Calculations on tetragonal intermetallic Mn$_4$Pt$_{15}$Zn in P4/mmm with DFT (r2SCAN) yield a formation energy of -0.5 eV per atom. Calculations on Sc2HfZr in R3m with DFT (r2SCAN) yield a formation energy of 0.1 eV per atom.